A Si atom occupying a La lattice site paired with H at an interstitial site (Si<sub>La</sub>–H<sub>i</sub>) in hexagonal La<sub>2</sub>O<sub>3</sub> (charge 0, Cs symmetry, local vibrational mode: the 4th highest of 7) was studied in DFT (r2SCAN), where its share of the mode's kinetic energy (on the defect's Si) equals 0.47, its share of the mode's kinetic energy (on an O 1.65 Å from the defect's Si, the higher in share of 2 such) equals 0.26, its share of the mode's kinetic energy (on an O 1.65 Å from the defect's Si, the lower in share of 2 such) equals 0.25 and its angle of the motion from the c axis (for the defect's Si) equals 90 degrees.
the H interstitial near the SiO<sub>2</sub>/Si(001) interface (model 2) (0.1 Å on the Si side of interface 1, coordinated by 2 Si at charge +1 and by 1 Si at charge -1) was studied in hybrid DFT (HSE06) (remark: one site in one model; its depth differs with its charge), where its net spin moment (charge state +1) equals 0.00 μB, its length of the H atom's shortest bond, to Si (charge state +1) equals 1.597 Å and its intrinsic atomic orbital (IAO) charge of the H atom (charge state +1) equals -0.16 e.
a free-standing (011) film of 8 cation layers cut from polar orthorhombic (Pca21) Hf0.5Zr0.5O2 (polar axis c, Hf and Zr in alternate planes, with 4 H2O taken up on each face and 1 × (H⁺ taken off on the positive face and H⁺ added on the negative face) per 37 Å² cell) was studied in r2SCAN on r2SCAN+rVV10 geometries (remark: not checked against measurements; some molecules are loosely bound and turn easily; sensitive to the arrangement of H), where its vacuum level at the polarization's positive face minus that at its negative face equals 0.18 eV.
The removal of one surface atom as H2O(g) on α-quartz SiO2(10-10) with 7.6 vicinal silanols per nm², after adsorbing 0.8 HCl per nm² (1.31 nm^2 surface supercell) was studied in RPBE//r2SCAN+rVV10 (remark: not checked against measurements; an upper bound), where its removal energy (at the easiest site found, with any ligands taken from the surface) equals 0.62 eV.
An O atom (bonded to 3 Ga at 1.84 to 2.08 Å) (the lower in coupling of 2 such) in a-In-Ga-O (cation ratio In:Ga = 1:5) (pristine structure from quench run 8) was studied in r2SCAN with semicore states (remark: such values missed their lab check; a learned potential made the glass), where its quadrupole coupling C_Q of ¹⁷O equals 4.66 MHz.
Within HSE06-D3(BJ)//r2SCAN+rVV10, the reaction AlCl3(g) + NH2* → NH(AlCl2)* + HCl(g) (exchange with a surface group; the two bonds swap partners) at a surface In atom on H-passivated InN(0001), except at the reaction site (three-quarters of the surface atoms H-terminated, an adjacent In among them, A = 1.30 nm² per cell) (remark: not checked against measurements; the surface rearranged as it relaxed) is found to have an adsorption energy before reaction (negative if bound) of -2.76 eV.
near-interface V_N, Si<sub>3</sub>N<sub>4</sub> on the polar faces of GaN (depth 6.0 Å in GaN, interface 2 = N-polar (000-1) GaN meeting Si<sub>3</sub>N<sub>4</sub>, 4 Ga nearest neighbours) was studied in hybrid DFT (HSE06) (remark: one site in one model; this method missed its lab check), where its effective correlation energy U (charge +2) equals -0.06 eV, its effective correlation energy U (charge +1) equals 2.55 eV and its effective correlation energy U (charge 0) equals 0.09 eV.
CF<sub>2</sub> on the bare TiC(100) surface (coverage 0.82 × 10¹⁴ cm⁻², molecular state) was studied in r2SCAN+rVV10, where its net Bader charge on the adsorbate equals -0.71 e and its work function change on adsorption equals 0.39 eV.
Within hybrid DFT (HSE06), W at an interstitial site (W<sub>i</sub>) in cubic GaAs (charge +2, spin 1, about C3v symmetry, nucleus: W with 4 Ga at 2.56 to 2.69 Å and 6 As at 2.78 to 2.85 Å, part of the defect and with the most spin) (remark: transition-metal guests' couplings missed their lab check; much of the isotropic part may be the PAW potential's error; the PAW potential made test molecules' isotropic parts too large; the orbital term is left out, and may be large; the isotropic part lacks core polarization; in a test radical the isotropic part was over 25% off the all-electron value) is found to have an isotropic ¹⁸³W hyperfine coupling a of -68.2 MHz.
zirconium at the (11-23)[1-100] symmetric tilt grain boundary in hcp ruthenium (solute concentration at the boundary of 1 atom/0.83 nm²) was studied in DFT-PBEsol (remark: only its sign in r2SCAN was checked against measurements), where its Rice-Wang change in the work of separation per solute atom (negative if embrittling) (solute left where the cleavage finds it) equals -0.33 eV.
A Rh atom occupying an In lattice site (RhIn) in cubic In<sub>2</sub>O<sub>3</sub> (indium site of S<sub>6</sub> point symmetry, uncharged defect) was studied in PBEsol (partly with r2SCAN force constants) + T-matrix (remark: not checked against measurements), where its lowest resonant phonon-scattering frequency (sharp or broad, from the scattering phase shifts) equals 4.5 THz.
Within harmonic transition-state theory on r2SCAN+rVV10//rev-vdW-DF2, the dissociation of adsorbed N<sub>2</sub>O to adsorbed N<sub>2</sub> and O on Ir(111) with 3.1 preadsorbed acetylacetonate ligands per nm² (1.61 nm² cell, acac: acetylacetonate) (remark: the same calculation in rev-vdW-DF2 missed its lab check on clean surfaces' barriers; the layer rearranges into a lower form than its reference; the layer has a lower arrangement that the search missed; the search may have missed a lower arrangement of the layer) is found to have a log10 of the backward rate constant in s⁻¹ (300 °C, per site at unit coverages) of -2.2.
the step CH<sub>2</sub>NH* → CH<sub>2</sub>* + NH* on the (001) surface of η2-CuAl (b < c < a) with Al/Cu termination was studied in harmonic transition-state theory on rev-vdW-DF2 (remark: this method missed its lab check on barriers), where its log10 of the forward rate constant in s⁻¹ (200 °C) equals -2.8, its log10 of the forward rate constant in s⁻¹ (300 °C) equals 0.2, its log10 of the forward rate constant in s⁻¹ (400 °C) equals 2.3, its log10 of the backward rate constant in s⁻¹ (300 °C, per site at unit coverages) equals -0.5 and its log10 of the reaction probability per collision from the gas (300 °C) equals 0.0.
Within r2SCAN+rVV10, the 8-formula-unit CaTiO<sub>3</sub> perovskite supercell with 1 Bi substituted for Ca and 1 Sc for Ti (single SQS, zero stress, space group P1) (remark: not checked against measurements) is found to have a mean bond length of Ca of 2.460 Å, a shortest bond of Ca of 2.277 Å, an effective coordination number of Ca of 7.4, a largest displacement of Ca from its ideal site of 0.31 Å, a mean bond length of Bi of 2.429 Å and a shortest bond of Bi of 2.315 Å.
SiH2I adsorbed on Ni-terminated δ-Ni2Si(100) (axes b < a < c) precovered with 22.9 Ni per nm² (cell cross-section 1.05 nm^2) was studied in rev-vdW-DF2 (remark: an adsorbed state may be short-lived), where its shortest bond from adsorbate Si to surface Ni equals 2.16 Å, its shortest bond from adsorbate H to surface Ni equals 1.61 Å, its shortest bond from adsorbate I to surface Ni equals 2.56 Å, its longest Si-H bond length within the adsorbate equals 1.67 Å and its Si-I bond length within the adsorbate equals 2.71 Å.
Within optB88-vdW//rev-vdW-DF2, the reaction NH3* + I* → NH2* + HI* on Co/Si-terminated CoSi2(110) (remark: the same calculation in rev-vdW-DF2 missed its lab check) is found to have an activation barrier from the separately adsorbed reactants of 1.38 eV.
Co-for-Ni substitution at the Σ7 [-111] (321) symmetrical tilt GB of NiAl (CsCl prototype) (with 1.09 solute atoms per square nanometre) was studied in DFT (r2SCAN), where its shortest Co-Al distance equals 2.39 Å, its shortest Co-Ni distance equals 2.79 Å, its Bader charge of the Co solute equals -2.11 e and its expansion normal to the boundary, relative to the clean one equals 0.01 Å.
A Si atom (bonded to 3 O at 1.58 to 1.79 Å and 1 N at 1.74 Å; 1.9 Å from the defect's centre; 1.0 Å into the amorphous SiO2 from the interface at the N face (000-1) of GaN) at an O vacancy (charge +2; 2.7 Å into the amorphous SiO2 from the interface at the N face (000-1) of GaN) in a stack of slab of GaN with SiO<sub>2</sub>-covered polar faces was studied in HSE06 ΔSCF (remark: atoms' shifts narrowly missed their lab check; one small model of the interface; the frozen core made Si's shifts 12% too large in test molecules), where its core-level Si 2p binding-energy shift (relative to the mean line inside the amorphous SiO2 without the defect) equals 1.52 eV.
C impurity at the Sigma 11 (113) symmetric tilt boundary about [1-10] in fcc Au (solute concentration at the boundary of 1 atom/0.71 nm²) was studied in DFT (r2SCAN) (remark: not checked against measurements), where its free-surface segregation energy from an interstitial site in bulk Au (negative if bound) (solute at its most stable site on either fracture surface) equals -1.23 eV.
Within DFT (r2SCAN), a N atom occupying an O lattice site paired with a N atom occupying an O lattice site (NO–NO) in argutite (GeO<sub>2</sub>) (charge -1, C1 symmetry, local vibrational mode: the highest of 2) is found to have a share of the mode's kinetic energy (on the defect's N with the shorter distance to its nearest Ge) of 0.78, a share of the mode's kinetic energy (on a nearby O) of 0.10, a share of the mode's kinetic energy (on the defect's N with the longer distance to its nearest Ge) of 0.03 and an angle of the motion from the c axis (for the defect's N with the shorter distance to its nearest Ge) of 86 degrees.
The recoil ejection of Si(OH) from the surface of Si<sub>0.5</sub>Ge<sub>0.5</sub>(100) with OH on each dimer's Si and H on its Ge, alternating sides along the row (center-of-mass impulse on Si(OH) along the outward normal, with its Si atom 2.10 Å below the highest atom and 3 Si-Ge bonds to the substrate, cell area 1.22 nm², T = 0 K) was studied in RPBE on r2SCAN geometries (remark: not checked against measurements), where its frozen-atom removal energy (to take neutral Si(OH) far away with every atom frozen) equals 4.79 eV.
A Si atom (bonded to 1 H at 1.48 Å, 2 O at 1.62 to 1.64 Å and 1 Si at 2.30 Å; bonded to the added H; at the interface) at interstitial H (charge -1; 1.0 Å into the amorphous SiO2 from the interface) in a stack of Si<sub>0.5</sub>Ge<sub>0.5</sub>(001)/SiO<sub>2</sub> heterostructure with the Si<sub>0.5</sub>Ge<sub>0.5</sub> epitaxially strained to Si was studied in r2SCAN ΔSCF on HSE06 geometries (remark: atoms' shifts narrowly missed their lab check; one small model of the interface; the alloy is an ordered stand-in; includes a wider rearrangement of the stack; atoms move off their sites; the frozen core made Si's shifts 12% too large in test molecules), where its core-level Si 2p binding-energy shift (relative to the same atom without the defect) equals -0.76 eV.
Within collision-limit rate theory on ωB97M-V//ωB97X-D3(BJ), the gas-phase ligand exchange TiH3F + AlH3 → TiH4 + AlH2F (remark: not checked against measurements; no saddle was found, and the real rate may be far lower; the pair may be trapped as a complex) is found to have a log10 of an upper bound on the reaction probability per collision (100 °C, high-pressure limit) of -7.8, a log10 of an upper bound on the reaction probability per collision (200 °C, high-pressure limit) of -6.1, a log10 of an upper bound on the reaction probability per collision (300 °C, high-pressure limit) of -5.0 and a log10 of an upper bound on the reaction probability per collision (400 °C, high-pressure limit) of -4.3.
A Ti atom occupying a Sb lattice site (TiSb) in BiSbTe<sub>3</sub> (P2/m) (chemically ordered alloy) was studied in r2SCAN+rVV10 with HSE06 band edges (remark: an unsure finite-size correction; this method missed its lab check on levels), where its zero phonon line (hole capture at charge 0) equals 0.37 eV, its relaxation energy (hole capture at charge 0) equals 0.14 eV, its mean phonon energy (hole capture at charge 0) equals 14 meV, its lower bound on the Huang Rhys factor (hole capture at charge 0) equals 10.5, its classical barrier to nonradiative capture (hole capture at charge 0) equals 0.09 eV and its emission width at 300 K (hole capture at charge 0) equals 0.20 eV.
Within LDA on r2SCAN+rVV10 geometries, a shorted capacitor of wurtzite GaN (0001) between IrO2-ended SrIrO3(001) electrodes (8 cation planes thick, cubic perovskite SrIrO3 strained to fit the film, single domain) (remark: the same calculation in r2SCAN+rVV10 missed its lab check; an electrode reconstructed; an interface reacted; sensitive to spin; includes any change in the interface's bonding) is found to have a change in the electron barrier on polarization switching (pointing away from the electrode minus toward it) of 0.18 eV.
Within DFT (r2SCAN), a Na atom occupying a Mo lattice site (NaMo) in Mo<sub>2</sub>C (Pbcn) (remark: not checked against measurements) is found to have a solution energy (against bulk Na and bulk Mo) of 2.38 eV.
Within RPBE, Os (P6<sub>3</sub>/mmc) (shear plane (0001), shear direction [1-100], remaining stresses zero) (remark: the same calculation in r2SCAN missed its lab check) is found to have an ideal shear strength (first peak of the true stress) of 22.2 GPa.
interstitial Cl in amorphous InGaZnO4 of low density (5.24 g/cm³) was studied in DD-PBE0 (remark: a learned potential made the glass; not checked against measurements; a lower hop is often missed; one hop doesn't show how mobile it is), where its standard deviation over sites of the lowest single-hop barrier (charge -1, Cl moves to another place) equals 0.37 eV.
Within r2SCAN-D4/SMD//B3LYP-D4, HCl-induced splitting of Ge(OH)-OGeOH (GeO model cluster) at its Ge–O bond under aqueous conditions (associative mechanism, 3 additional explicit waters, preformed etchant complex at 1 mol/L) (remark: this method missed its lab check; no saddle was found, so a constrained structure stands in for it) is found to have a Gibbs energy of the first transition state relative to the separated reactants (Ge-O forms, 25 °C) of 17.1 kJ/mol.
Within DFT (r2SCAN), Pca2₁ ZrO<sub>2</sub> with 6.25% Ca on cation sites, compensated by vacancies on 3.12% of O sites (in-plane lattice fixed to the polar phase's (111) plane at 0% biaxial strain, most stable orientation of this phase, one Zr<sub>30</sub>Ca<sub>2</sub>O<sub>62</sub> special quasirandom structure) (remark: not checked against measurements; the polar phase is strongly distorted; the best-oriented polar phase is strongly distorted) is found to have an energy relative to the polar Pca21 film of 0.0 meV per formula unit.
an interstitial H atom in amorphous InGaSnZnO of composition In:Ga:Sn:Zn = 2:1:1:2 (charge state +1, hydroxyl group, bonds O–Zn 2.00 Å, O–Sn 2.24 Å, O–In 2.44 Å, nearest H···O contact 2.3 Å) was studied in DFT (r2SCAN) (remark: a learned potential made the glass; this method's wavenumbers just missed their lab check), where its harmonic O-H stretch wavenumber equals 3597 cm-1, its O-H bond length equals 0.974 Å and its Bader charge of H equals 0.59 e.
Within ωB97M-V/SMD//B3LYP-D4, Si-C bond breaking by H<sub>3</sub>PO<sub>4</sub> in the water-solvated Si(OSiH<sub>3</sub>)<sub>2</sub>(OH)-CH<sub>3</sub> cluster model of a low-permittivity organosilicate (reactants plus 3 explicit H2O, etchant conc. 1 M, direct non-adduct route) (remark: this method missed its lab check; the change with temperature is unreliable) is found to have a Gibbs energy barrier at 80 °C (largest rise from the reactants or any minimum reached first) of 203.0 kJ/mol, a log10 of the Eyring rate per bond in s⁻¹ (80 °C, 1 mol/L of etchant) of -17.2, a Gibbs energy barrier at 160 °C (largest rise from the reactants or any minimum reached first) of 222.0 kJ/mol and a log10 of the Eyring rate per bond in s⁻¹ (160 °C, 1 mol/L of etchant) of -13.8.